Formula, Symmetry, Theory, Remark, "Energy of mixing ΔE_mix (reference states: NbCoSn and NbCoPb, both in space group F-43m) [meV/atom]"
Nb4Co4Sn3Pb, P-43m, PW91, doubtful: it includes the strain energy of another functional's geometry, 0.988